DFT results

CoAl (space group R-3m) (R-3m order) was studied in optB88-vdW, where its density of states within about 0.4 eV of the Fermi level equals 0.934 states/eV per atom, its spin polarisation near the Fermi level equals -28.86 % and its largest spin moment on one atom equals 0.637 μB.
TaNbW2O8 (tantalum niobium tungsten oxide) (space group Cmm2) (-1% (010) biaxial strain) was studied in GGA-PBEsol, where its density of states within about 0.4 eV of the Fermi level equals 0.365 states/eV per atom, its energy relative to the unstrained cell equals 4.971 meV/atom and its mean in-plane stress, positive in tension equals -6.886 GPa.
Within GGA-PBEsol, PbZnTe2 (lead zinc telluride) (space group P3m1) is found to have a density of states within about 0.4 eV of the Fermi level of 0.206 states/eV per atom.
Within r²SCAN, Hf4Ni7Ge6 (hafnium nickel germanide) (space group Im-3m) is found to have a density of states within about 0.4 eV of the Fermi level of 0.723 states/eV per atom.
Zr4Nb2CN5 (space group P-3m1) was studied in r²SCAN, where its density of states within about 0.4 eV of the Fermi level equals 0.259 states/eV per atom.
AlBP2 (space group P-6m2) (pressurized to 3 GPa) was studied in PBEsol+D3(BJ), where its density of states within about 0.4 eV of the Fermi level equals 0.286 states/eV per atom.
B2NP (space group P3m1) was studied in r²SCAN, where its density of states within about 0.4 eV of the Fermi level equals 0.221 states/eV per atom.
Within r²SCAN, Ba3Zr2Te7 (barium zirconium telluride) (space group I4/mmm) is found to have a density of states within about 0.4 eV of the Fermi level of 0.146 states/eV per atom.
Co3NiSi8 (cobalt nickel silicide) (space group C2/m) (uniaxial ε_[010] = +1%, ε⊥ = 0) was studied in r²SCAN, where its density of states within about 0.4 eV of the Fermi level equals 0.266 states/eV per atom, its energy relative to the unstrained cell equals 1.246 meV/atom and its uniaxial stress, positive in tension equals 3.149 GPa.
Within GGA-PBEsol, HfWC2 (space group Fd-3m) is found to have a density of states within about 0.4 eV of the Fermi level of 0.331 states/eV per atom.
As2AlB3N6 (space group P3m1) was studied in DFT-LDA, where its density of states within about 0.4 eV of the Fermi level equals 0.187 states/eV per atom.
Within WC, Pd9In2Sn (space group P-3m1) (on the lattice of Ag9In2Sn) (remark: doubtful) is found to have a density of states within about 0.4 eV of the Fermi level of 0.628 states/eV per atom.